- hafnium(III) nitride (Fm-3m), point defect Bi_N, rich limits set by the pure elements or spontaneous vacancies, ignoring other compounds: optB86b-vdW on r2SCAN geometries (remark: not checked against measurements) heat of solution of bulk bismuth at the Hf-rich limit 8.75 eV, heat of solution of bulk bismuth at the N-rich limit 10.41 eV
- Be/Ge co-doped rocksalt GaN with 16.7% Be and 16.7% Ge on the cation sites, stress-free, one quasi-random Ga32Be8Ge8N48 cell: r2SCAN+rVV10 mean atomic charge of Ga from Bader analysis 1.76 e, mean atomic charge of Ge from Bader analysis 2.13 e, mean atomic charge of Be from Bader analysis 1.73 e, mean atomic charge of N from Bader analysis -1.82 e
- corundum (aluminum(III) oxide), (Hf_Al + H_i) complex, charge +1, spin 1/2, about C1 symmetry, nucleus: H with 2 O at 1.78 to 2.03 Å, 1 Hf at 1.92 Å and 1 Al at 1.93 Å, part of the defect and with the most spin: r2SCAN on HSE06 geometries (remark: this charge is never the stable one) ¹H isotropic hyperfine coupling constant 1193 MHz, electron–nuclear dipolar coupling A_dip of ¹H (A∥ = A_iso + 2A_dip) 12.9 MHz, Voronoi atomic spin population ρ 0.565 electrons
- OH-terminated m-ZrO2(-111) (4.5 bridging OH nm⁻²), surface O atom (bonded to H and Zr; accepting an H bond from S; 0.4 Å above the adsorbate-free surface's top heavy atom) beside intact adsorbed BuSH, coverage 0.75 per nm²: r2SCAN ΔSCF on r2SCAN+rVV10 geometries (remark: its lab check passed, but had no case like this; at best metastable, as a reacted form is lower; a bond of the surface opens) O 1s core ionization energy (relative to the vacuum level of the surface with no adsorbate, calibrated using one experimental peak) 535.62 eV, O 1s relative binding energy (substrate line set to zero) 0.96 eV, initial-state component of the O 1s binding energy shift with respect to the substrate line 0.01 eV, O 1s core-level shift from the substrate line (final-state part only) 0.95 eV
- C-type yttrium sesquioxide, (Si_Y + Zr_Y) complex, in its lowest form at each charge: DFT-r2SCAN (remark: the pair may not be bound; not checked against measurements) relaxation volume for q = +2, EF at the VBM -18.7 Å^3, trace of the relaxation volume tensor for q = +2, EF at the CBM -10.0 Å^3, min. slope of formation energy vs. (001) biaxial tensile strain across orientational variants of the defect, q = +2, EF = VBM 126 meV/%, biaxial strain coefficient of the defect formation energy ((001) plane, tensile positive), highest value over all orientations, charge state +2, Fermi energy at the valence-band edge 197 meV/%, rate of change of the formation energy with uniaxial-stress tensile strain along [110], q = +2, Fermi energy at the valence band edge, lowest value over orientations 20 meV/%, formation energy change per unit tensile strain under [110] uniaxial stress, highest value over orientations, q = +2, EF at the valence band maximum 93 meV/%
- α-cristobalite SiO2(101) with 4.9 single silanols per nm², etch step (*CH2)2(*O)SiF + H2O(g) → (*CH2)2SiF(OH) + *OH (H2O breaking the Si-O back bond; CH2 in place of two of the site's O neighbours), 1.63 nm² cell: r2SCAN+rVV10 theoretical thin-slab energy gap before the reaction step, taking surface states into account 6.29 eV, theoretical thin-slab bandgap (transition state, surface states included) 6.05 eV, theoretical thin-slab band gap including surface states with the products adsorbed 6.32 eV
- heterobilayer of SnSSe over SnS2, stacked AbC AcB, with atomic planes Se, Sn, S from the bottom up in the upper layer, sites lettered from the bottom, anions in capitals, strained to a common lattice: rev-vdW-DF2 (remark: not checked against measurements) valence band edge referenced to the upper vacuum level -6.387 eV, E_CBM − E_vac (top side) -5.776 eV
- F at the (114)[1-10] Σ9 STGB of bcc W, 1.17 solute atoms per nm²: RPBE (remark: the same calculation in r2SCAN missed its lab check) segregation energy at the most stable site, relative to the most stable site in bulk W (negative = bound) -3.13 eV
- molybdenum monocarbide (P-6m2), Ag dissolved, rich limits set by the pure elements or spontaneous vacancies, ignoring other compounds: optB86b-vdW on r2SCAN geometries (remark: the same calculation in r2SCAN missed its lab check) equilibrium activation energy Q for diffusion via Mo vacancies in the Mo-rich limit, measured from its lowest-energy site 8.55 eV, Q (V_Mo mechanism, equilibrium, C-rich, from the most stable site) 8.10 eV
- hexagonal La2O3 (P-3m1), Hf on La's site next to interstitial H, in its lowest form at each charge: DD-r2SCAN (remark: not checked against measurements) defect relaxation volume for q = 0 0.3 Å^3, strain derivative of the formation energy in charge state 0 under tensile biaxial strain in the (001) plane 114 meV/%, rate of change of the formation energy with uniaxial-stress tensile strain along [100], q = 0, lowest value over orientations -3 meV/%, maximum ∂E_form/∂ε over orientations, uniaxial tension along [100] with lateral relaxation, charge state 0 34 meV/%
- Ge on Si's site near the interface of SiO2 on Si0.75Ge0.25(001) strained to Si, 1.6 Å into the amorphous SiO2 from interface 2, at a site bonded to 4 O, Fermi level at the VBM of Si0.75Ge0.25, against Ge and Si: DFT-r2SCAN (remark: one site in one model; not checked against measurements) formation energy of the defect with charge q = 0 3.83 eV
- polar orthorhombic (Pca21) Hf0.5Zr0.5O2 with C on 1.56% of the anion sites and compensating vacancies on 1.56% of the O sites, stress-free, one quasi-random Hf16Zr16CO62 cell, uniform polarization reversal through the tetragonal structure: r2SCAN+rVV10 (remark: this method missed its lab check; real films switch at far lower fields) intrinsic coercive field for forward switching, from the steepest slope of the energy path 10.5 MV/cm, intrinsic coercive field for backward switching, from the steepest slope of the energy path 8.9 MV/cm